formula; symmetry; functional; avg. spin mag. moment per Co (own + induced) [Bohr magnetons]
CsCoScTe3; Cmcm; r²SCAN; 2.73